Compound & System & Method & Remark & Result \\
\hline
isolated neutral Sc–Co atom pair & zero of energy at infinitely separated atoms, lowest electronic state obtained & scalar-relativistic MP2 & not checked against measurements & energy relative to the separated atoms at R = 0.2 Å 10570.4 eV; energy relative to the separated atoms at R = 0.25 Å 6490.1 eV; energy relative to the separated atoms at R = 0.3 Å 4155.0 eV; energy relative to the separated atoms at R = 0.35 Å 2788.3 eV; energy relative to the separated atoms at R = 0.4 Å 1960.0 eV; energy relative to the separated atoms at R = 0.45 Å 1430.1 eV \\
isolated neutral K–Ni atom pair & zero of energy at infinitely separated atoms, lowest electronic state obtained & scalar-relativistic r²SCAN & not checked against measurements & energy relative to the separated atoms at R = 0.5 Å 1012.7 eV; energy relative to the separated atoms at R = 0.6 Å 539.0 eV; energy relative to the separated atoms at R = 0.7 Å 293.2 eV; energy relative to the separated atoms at R = 0.8 Å 168.5 eV; energy relative to the separated atoms at R = 0.9 Å 101.8 eV; energy relative to the separated atoms at R = 1 Å 63.23 eV \\
an isolated pair of neutral K and Ir atoms & lowest electronic state found, relative to the separate atoms & scalar-relativistic PBE0 & not checked against measurements; lacks spin-orbit coupling, which matters here & energy relative to the separated atoms at R = 1.6 Å 7.170 eV; energy relative to the separated atoms at R = 1.8 Å 2.158 eV; energy relative to the separated atoms at R = 2 Å 0.196 eV; energy relative to the separated atoms at R = 2.2 Å -0.834 eV \\
an isolated pair of neutral Te and Au atoms & lowest electronic state found, relative to the separate atoms & scalar-relativistic PBE0 & not checked against measurements & energy relative to the separated atoms at R = 0.4 Å 8795.5 eV; energy relative to the separated atoms at R = 0.45 Å 6140.8 eV; energy relative to the separated atoms at R = 0.5 Å 4442.8 eV; energy relative to the separated atoms at R = 0.6 Å 2492.1 eV; energy relative to the separated atoms at R = 0.7 Å 1442.1 eV; energy relative to the separated atoms at R = 0.8 Å 861.2 eV \\
an isolated pair of neutral Cr and Cu atoms & lowest electronic state found, relative to the separate atoms & scalar-relativistic PBE0 & not checked against measurements & energy relative to the separated atoms at R = 1.2 Å 29.81 eV; energy relative to the separated atoms at R = 1.3 Å 18.81 eV; energy relative to the separated atoms at R = 1.4 Å 11.93 eV; energy relative to the separated atoms at R = 1.5 Å 7.416 eV; energy relative to the separated atoms at R = 1.6 Å 4.396 eV; energy relative to the separated atoms at R = 1.8 Å 0.999 eV \\
isolated neutral Ir–Au atom pair & zero of energy at infinitely separated atoms, lowest electronic state obtained & scalar-relativistic ωB97M-V & not checked against measurements & energy relative to the separated atoms at R = 1 Å 332.5 eV; energy relative to the separated atoms at R = 1.1 Å 206.8 eV \\
isolated neutral He–Xe atom pair & zero of energy at infinitely separated atoms, lowest electronic state obtained & scalar-relativistic LDA & the same calculation in r2SCAN missed its lab check on noble gases' repulsion below 80 eV & energy relative to the separated atoms at R = 0.1 Å 7219.9 eV; energy relative to the separated atoms at R = 0.125 Å 5002.5 eV; energy relative to the separated atoms at R = 0.15 Å 3666.7 eV; energy relative to the separated atoms at R = 0.2 Å 2193.1 eV; energy relative to the separated atoms at R = 0.25 Å 1408.4 eV; energy relative to the separated atoms at R = 0.3 Å 942.8 eV \\
isolated neutral Ge–Ag atom pair & zero of energy at infinitely separated atoms, lowest electronic state obtained & scalar-relativistic r²SCAN & not checked against measurements & energy relative to the separated atoms at R = 0.3 Å 9306.6 eV; energy relative to the separated atoms at R = 0.35 Å 6220.3 eV; energy relative to the separated atoms at R = 0.4 Å 4357.0 eV; energy relative to the separated atoms at R = 0.45 Å 3134.2 eV; energy relative to the separated atoms at R = 0.5 Å 2229.6 eV; energy relative to the separated atoms at R = 0.6 Å 1192.9 eV \\